O2Ti (space group P4_2/nmc, tetragonal) by DFT (PBE) -> elastic stiffness constant C11 190.3 GPa, elastic stiffness constant C12 365.7 GPa, elastic stiffness constant C13 54.99 GPa, elastic stiffness constant C33 110.1 GPa, elastic stiffness constant C44 -135.4 GPa
Cu4BN2Cl (space group P4/mmm), neutral N vacancy, 32-atom cell by DFT (PBEsol) -> average outward displacement of the defect's nearest neighbors -0.251 angstrom, max. displacement of host atoms 0.323 angstrom
GeN4Si2 (space group Cc, monoclinic), Sb replacing Ge (Sb_Ge), 1 in every 4 substituted by DFT (r2SCAN) -> total magnetization of the cell 1 μB, largest atomic spin magnetic moment 0.198 μB
ordered CdS0.5Se0.5 (space group P3m1, trigonal), neutral Se vacancy defect (Vac_Se), supercell size: 36 atoms by DFT (PBEsol) -> average outward displacement of the defect's nearest neighbors -0.287 angstrom, max. displacement of host atoms 0.657 angstrom
ordered LiTa0.5Nb0.5O3 (space group R-3, rhombohedral), W replacing Nb (W_Nb), 1 in every 4 substituted by revTPSS (remark: doubtful: it includes the strain energy of another functional's geometry) -> substitution energy E_sub 1.9 eV
ordered Li2Se0.25S0.75 (space group Pm-3m, cubic), neutral S vacancy defect (Vac_S), relative to the pure elements, supercell of 48 atoms by DFT (PBE) -> formation energy E_f 4.7 eV
WCrSe4 (space group P-6m2), neutral Cr vacancy, 24-atom cell by DFT (PBE) (remark: doubtful: the moment doesn't fit the electron count, so bands are partly filled on this k-mesh) -> total magnetization of the cell 4.948 μB, largest atomic spin magnetic moment 2.223 μB
Cd2SnO4, (010) film, about 10 Å thick, with Mg for the outermost Cd by DFT (PBEsol) -> calculated band gap E_g 1.4 eV
zinc-blende Si0.5Ge0.5 (space group F-43m, cubic), (110) surface, slab thickness 5.9 Å, H-passivated by PBE0@PBE -> calculated minimum direct band gap 2.821 eV
t-HfO2 by vdW-DF-cx -> calculated minimum direct band gap 4.677 eV [experiment: HfO2 (phase not stated): smallest direct gap 5.9 eV]
MnPS3, neutral P vacancy defect (Vac_P) in a sheet, supercell size: 30 atoms by DFT (PBEsol) (remark: not the ground state) -> WF 5.2 eV
ordered Mg0.8Zn0.2O (space group Immm, orthorhombic), (001) surface, 7.5 Å slab by RPBE -> E_vac − E_CBM 2.4 eV
B2CoNi (space group Amm2, orthorhombic), Au replacing Co (Au_Co), with 16.7% gold by DFT (PBEsol) -> mean density of states in a window of roughly ±0.4 eV centred on E_F 0.418 states/eV per atom
chalcopyrite BeN2Si (space group I-42d, tetragonal), neutral N self-interstitial (N_i), supercell size: 32 atoms by HSE06@PBE -> calculated largest E_g near the Fermi energy 2.545 eV, calculated HOMO-LUMO energy gap ΔE_HL 2.545 eV, total magnetization of the cell 1 μB, largest atomic spin magnetic moment 0.258 μB
wurtzite MgTe, Ga replacing Mg (Ga_Mg), 1 in every 18 substituted by DFT (PBE) -> cell parameter a 4.614 angstrom, c-axis lattice parameter 7.500 angstrom, average of the 4 shortest interatomic distances from the doping site 2.854 angstrom, relative change in mean atomic volume 0.280 %
ordered Hg0.5Zn0.5S (space group P3m1, trigonal), (11-20) surface, 3.9 Å slab by PET-OMat-S (machine-learned potential) -> surface energy γ 0.2 J/m²
NaScO2 (space group I41/amd), Zr substituting for Sc, 1 in 8 by DFT (PBEsol) (remark: doubtful) -> total magnetization of the cell 0.333 μB, largest atomic spin magnetic moment 0.086 μB
MgSe2 (space group P6_3/mmc, hexagonal), Br replacing Se (Br_Se), 1 in every 16 substituted by rSCAN -> mean density of states in a window of roughly ±0.4 eV centred on E_F 0.206 states/eV per atom
BAl2P2As (space group Imm2), (100) surface, 7.3 Å film by DFT (PBEsol) -> surface energy γ 0.9 J/m²
AlGaInP3 (space group C2, monoclinic), Ge replacing Ga (Ge_Ga) (site 1 of 2), 1 in every 6 substituted by DFT (PBEsol) -> cell parameter a 5.604 angstrom, b-axis lattice constant 16.76 angstrom, c-axis lattice parameter 5.605 angstrom, average of the 4 shortest interatomic distances from the doping site 2.401 angstrom, relative change in mean atomic volume 0.354 %
Cd6S5Se (space group Cm, monoclinic) by Stillinger-Weber (force field) -> average volume per atom 25 Å³/atom
Al3Pt2 (space group P-3m1, trigonal) by DFT (PBEsol) -> average volume per atom 16 Å³/atom
AgLi2P (space group P6_3/mmc, hexagonal), (0001) surface, 3.8 Å slab by PW91 -> mean density of states in a window of roughly ±0.2 eV centred on E_F 0.051 states/eV per atom
S5SeZn6 (space group P3m1, trigonal), As replacing S (As_S) (site 4 of 5), 1 in every 15 substituted by PET-MAD-S 1.6 (machine-learned potential) -> substitution energy E_sub 2.5 eV
C14 Os2Sc, (10-10) surface, 4.5 Å slab by DFT (PBEsol) -> surface energy γ 2.7 J/m²
BeSeTe4Zn4 (space group Cm, monoclinic), Sb replacing Zn (Sb_Zn) (site 4 of 4), 1 in every 12 substituted by DFT (PBEsol) -> substitution energy E_sub 2.6 eV
AlLi (space group I4_1/amd, tetragonal), -0.75% biaxial strain in the (001) plane by DFT (LDA) (remark: doubtful: the k-mesh, or the interpolation on it, may be too coarse) -> mean density of states in a window of roughly ±0.4 eV centred on E_F 0.170 states/eV per atom
CSi3, (11-20) thin film, thickness of about 8 Å, with substitution of the outermost Si by Ge by revPBE -> WF 4.3 eV
AlAs5Ga5P (space group P3m1, trigonal), Te replacing As (Te_As) (site 4 of 5), with 6.67% tellurium by DFT (PBE) -> cell parameter a 4.058 angstrom, c-axis lattice parameter 19.98 angstrom, average of the 4 shortest interatomic distances from the doping site 2.720 angstrom, relative change in mean atomic volume 2.343 %
AsGa (space group P-3m1, trigonal), Si replacing Ga (Si_Ga), 1 in every 18 substituted by DFT (r2SCAN) -> mean density of states in a window of roughly ±0.4 eV centred on E_F 0.422 states/eV per atom
ordered GeSe0.5S0.5, two-dimensional (2D) nanosheet by PET-OMAD-S (machine-learned potential) -> enthalpy of formation -0.2 eV/atom
AlIn2Sb3 (space group I-4m2, tetragonal), (100) surface, 6.8 Å slab by hybrid DFT (HSE06) -> E_vac − E_CBM 4.4 eV